{"compound": "monoclinic HfO2(-111) hydroxylated to 2.3 bridged and 2.3 terminal OH groups/nm²", "system": "Hf atom (in C5H5Hf; bonded to 5 C, and to 3 O of the surface) of the adsorbed product of the step O-H* + (O)2Hf(C5H5)(NMe2)* → (O)3Hf(C5H5)* + HNMe2 (earlier: HfCp(NMe2)3 binds at O-H and loses NMe2 as HNMe2, then the grafted group loses NMe2 as HNMe2 to another O-H), adsorbate coverage of 0.76 per nm²", "method": "HSE06 ΔSCF on r2SCAN+rVV10 geometries", "remark": "its lab check passed, but had no case like this; the product may have lower forms; less sure for a transition metal in a compound", "ΔEB(Hf 4f7/2) relative to the substrate line [eV]": -0.10}
{"compound": "hydroxylated α-cristobalite SiO2(101) (single silanols, 4.9 OH/nm²)", "system": "Hf atom (in Cl2HHf; bonded to H and 2 Cl, and to 2 O of the surface) of the adsorbed product of the step O-HfCl3* + H2 → O-HfHCl2* + HCl (earlier: HfCl4 binds at O-H and loses Cl as HCl), adsorbate coverage of 0.61 per nm²", "method": "PBEsol ΔSCF on r2SCAN+rVV10 geometries", "remark": "not checked against measurements; the product may have lower forms; less sure for a transition metal in a compound", "Hf 4f7/2 binding energy shift relative to Hf bonded to 4 Cl in gas-phase HfCl4 [eV]": -1.47}